DFT-r2SCAN predicts that Rb₂PdAsP (P2₁/m, No. 11) (+1.2% biaxial strain in the (001) plane) has a static dielectric constant of 11.4. DFT (LDA) gives CsCuTe (P-6m2, No. 187) an enthalpy of formation of -0.57 eV atom⁻¹. PBEsol+DMFT gives Mo3B4 (Immm) a maximum dynamically screened moment of a d shell in the paramagnetic state of 0.090 Bohr magnetons, a largest instantaneous d-shell magnetic moment of 1.721 Bohr magnetons and a ratio of the quasiparticle effective mass to the band mass of 1.091. DFT-PBEsol gives BeZn₄Se₂Te₃ (Cm, No. 8) (remark: doubtful) a one-third of the trace of the high-frequency dielectric tensor of 8.227 and an orientationally averaged refractive index in the long-wavelength limit of 2.868. MACE-MPA-0 (machine-learned potential) predicts that CdZnIn4O8 (R3m) has an enthalpy of formation of -1.61 eV atom⁻¹. DFT-PBEsol predicts that Cs₂KRbAg₂P₂ (Pm, No. 6) (remark: doubtful) has an effective mass of electrons of 0.37 m₀. DFT-PBEsol gives Cs4KClI4 (Immm) a Debye temperature Θ_D from the average sound velocity of 105.0 K. PET-OMat-S (machine-learned potential) gives MgHfPd2 (Fm-3m) (+3% biaxial strain in the (111) plane) a volume of 17.9 Å³/atom. SevenNet-0 (machine-learned potential) predicts that PbCd2ZnSe4 (Pm) (-2.4% biaxial strain in the (001) plane) (remark: without LO-TO splitting) has a highest-frequency Γ mode without LO–TO splitting of 185 1/cm. PET-OMAD-S (machine-learned potential) predicts that MgHg₆Te₇ (R3m, No. 160) (remark: without LO-TO splitting) has a highest-frequency Γ mode without LO–TO splitting of 248 1/cm. TM predicts that ScPt2Zn3 (P6/mmm) has a computed energy gap of 0.00 eV. PET-OMat-S (machine-learned potential) predicts that MgHg4STe4 (I-4m2) has a volume of 34.3 Å³/atom.